DFT results

r2SCAN+rVV10 predicts that a top Hf atom (originally bonded to 4 O and 3 Cl) carrying 2 NMe2 (the surface has 2 Cl fewer) on chlorinated monoclinic HfO2(-111), with 9.2 Cl per nm² (1.31 nm² cell) (remark: includes the strain of a crowded layer) has a q_Bader(Hf) of 2.45 e, a net Bader charge of all ligands of -0.99 e, a displacement of the Hf atom toward the vacuum of 2.65 angstrom, a d_min(Hf–surface) of 2.13 angstrom and a number of remaining Hf–surface bonds of 3.
r2SCAN+rVV10 gives a top Hf atom (originally bonded to already come out onto the surface, 6.3 Å from its site, and has 6 F) carrying 2 PMe3 on fluorine-terminated m-HfO2(-111) with a F surface density of 18.3 nm⁻² (for a reconstructed variant of the surface, lateral cell area 1.31 nm²) (remark: a state may be metastable; the surface has many rebuilt forms, and lower ones may exist; the surface is metastable, as it has a lower form) a q_Bader(Hf) of 2.69 e, a net Bader charge of all ligands of 0.46 e, a displacement of the Hf atom toward the vacuum of -0.09 angstrom, a d_min(Hf–surface) of 2.12 angstrom and a number of remaining Hf–surface bonds of 3.
r2SCAN+rVV10 predicts that a top Hf atom (originally bonded to 6 F) carrying 4 OCH3 (the surface has 4 F fewer) on HfF4(100) (1.52 nm² cell) (remark: a state may be metastable) has a q_Bader(Hf) of 2.77 e, a net Bader charge of all ligands of -2.45 e, a displacement of the Hf atom toward the vacuum of 0.17 angstrom, a d_min(Hf–surface) of 2.16 angstrom and a number of remaining Hf–surface bonds of 3.